Simulation summary

monoclinic In2B2PAs3 (Cm, no. 8), (010) face, 3.7 Å thin film | DFT-r2SCAN | mean distance to the nearest neighbour 2.120 Å | distance between the film's outermost nuclei 3.528 Å | shortest distance between two atoms 1.924 Å
monoclinic Ga3In2N3As2 (Cm, no. 8), (010) face, 3.6 Å thin film | DFT-r2SCAN | mean distance to the nearest neighbour 2.008 Å | distance between the film's outermost nuclei 3.934 Å | shortest distance between two atoms 1.843 Å
Ta2Ru (I4/mmm), (001) surface, 9.7 Å film | DFT-r2SCAN | mean distance to the nearest neighbour 2.687 Å | distance between the film's outermost nuclei 7.803 Å | shortest distance between two atoms 2.653 Å
B3NPAs (Cm), (010) surface, 5.9 Å film | DFT-r2SCAN | mean distance to the nearest neighbour 1.698 Å | distance between the film's outermost nuclei 5.011 Å | shortest distance between two atoms 1.417 Å
cubic francium palladium bromide Fr2PdBr6 (Fm-3m, no. 225), (111) face, 18.6 Å thin film | DFT-HSE06 | mean distance to the nearest neighbour 2.789 Å | distance between the film's outermost nuclei 15.64 Å | shortest distance between two atoms 2.472 Å
MoPt3Cu2 (P4/mmm), (101) surface, 5.3 Å film | DFT-r2SCAN | mean distance to the nearest neighbour 2.540 Å | distance between the film's outermost nuclei 4.463 Å | shortest distance between two atoms 2.454 Å
orthorhombic intermetallic Ir2RhAl8 (Immm, no. 71), (001) face, 17.1 Å thin film | DFT-r2SCAN | mean distance to the nearest neighbour 2.541 Å | distance between the film's outermost nuclei 15.33 Å | shortest distance between two atoms 2.418 Å
orthorhombic francium rubidium bromide Fr4RbBr5 (Immm, no. 71), (010) face, 14.5 Å thin film | DFT-HSE06 | mean distance to the nearest neighbour 3.631 Å | distance between the film's outermost nuclei 11.17 Å | shortest distance between two atoms 3.523 Å
tetragonal yttrium copper silicide YCu2Si2 (I4/mmm, no. 139), (100) face, 3.9 Å thin film | DFT-r2SCAN | mean distance to the nearest neighbour 2.451 Å | distance between the film's outermost nuclei 2.210 Å | shortest distance between two atoms 2.338 Å
monoclinic gold tin antimonide Au3Sn2Sb (C2/c, no. 15), (001) face, 9.5 Å thin film | DFT-r2SCAN | mean distance to the nearest neighbour 2.717 Å | distance between the film's outermost nuclei 8.315 Å | shortest distance between two atoms 2.621 Å
cubic cesium sodium titanium bromide Cs2NaTiBr6 (Fm-3m, no. 225), (110) face, 15.4 Å thin film | DFT-r2SCAN | mean distance to the nearest neighbour 2.848 Å | distance between the film's outermost nuclei 15.24 Å | shortest distance between two atoms 2.492 Å
monoclinic intermetallic TiCoNi4Al4 (Cm, no. 8), (010) face, 6.1 Å thin film | DFT-r2SCAN | mean distance to the nearest neighbour 2.426 Å | distance between the film's outermost nuclei 4.317 Å | shortest distance between two atoms 2.359 Å
tetragonal Ga5As4Sb (I-4, no. 82), (100) face, 18.2 Å thin film | DFT-r2SCAN | mean distance to the nearest neighbour 2.480 Å | distance between the film's outermost nuclei 17.28 Å | shortest distance between two atoms 2.416 Å
cubic potassium barium antimonide KBaSb (F-43m, no. 216), (110) face, 11.5 Å thin film | DFT-HSE06 | mean distance to the nearest neighbour 3.476 Å | distance between the film's outermost nuclei 9.268 Å | shortest distance between two atoms 3.410 Å
Pd5Ni7 (C2/m), (100) surface, 17.5 Å film | DFT-r2SCAN | mean distance to the nearest neighbour 2.510 Å | distance between the film's outermost nuclei 16.30 Å | shortest distance between two atoms 2.440 Å
rhombohedral intermetallic SrPtAl2 (R-3m, no. 166), (11-20) face, 10.8 Å thin film | DFT-r2SCAN | mean distance to the nearest neighbour 2.684 Å | distance between the film's outermost nuclei 9.330 Å | shortest distance between two atoms 2.419 Å
tetragonal hafnium nickel zinc nitride Hf2NiZnN (P4/nmm, no. 129), (100) face, 8.5 Å thin film | DFT-r2SCAN | mean distance to the nearest neighbour 2.315 Å | distance between the film's outermost nuclei 7.551 Å | shortest distance between two atoms 2.058 Å
monoclinic W3Ta2S8Se2 (Cm, no. 8), 2D slab, 1-layer | r2SCAN+D3(BJ) | mean distance to the nearest neighbour 2.437 Å | height between the outermost atoms 3.341 Å | lattice constant a 3.259 Å | lattice constant b 28.26 Å
orthorhombic TaAsTe (Immm, no. 71), (100) face, 3.6 Å thin film | DFT-r2SCAN | mean distance to the nearest neighbour 2.573 Å | distance between the film's outermost nuclei 3.116 Å | shortest distance between two atoms 2.525 Å
monoclinic TiGeN2O (Cc, no. 9), (010) face, 9.0 Å thin film | DFT-HSE06 | mean distance to the nearest neighbour 1.771 Å | distance between the film's outermost nuclei 8.553 Å | shortest distance between two atoms 1.718 Å
tetragonal Si2C (I-4m2, no. 119), (100) face, 4.9 Å thin film | DFT-r2SCAN | mean distance to the nearest neighbour 1.937 Å | distance between the film's outermost nuclei 4.497 Å | shortest distance between two atoms 1.831 Å
BeZnS2 (Pmc21), (010) surface, 6.3 Å film | DFT-HSE06 | mean distance to the nearest neighbour 2.154 Å | distance between the film's outermost nuclei 4.306 Å | shortest distance between two atoms 2.121 Å
Zr4WZn3 (P4/mmm), (110) surface, 9.5 Å film | DFT-r2SCAN | mean distance to the nearest neighbour 2.821 Å | distance between the film's outermost nuclei 7.342 Å | shortest distance between two atoms 2.763 Å
RuCu5 (C2/m), (100) surface, 7.7 Å film | DFT-r2SCAN | mean distance to the nearest neighbour 2.476 Å | distance between the film's outermost nuclei 6.233 Å | shortest distance between two atoms 2.452 Å